Calculated properties

formula & functional & plasma frequency [eV] & rms Fermi velocity [×10⁵ m/s] & resistivity times mean free path [×10⁻¹⁶ Ω m²] & observed \\
\hline
CaF2-type cobalt disilicide & DFT-r2SCAN & 6.54 & 7.98 & 9.33 & plasma energy = 5.8 eV (optical) \\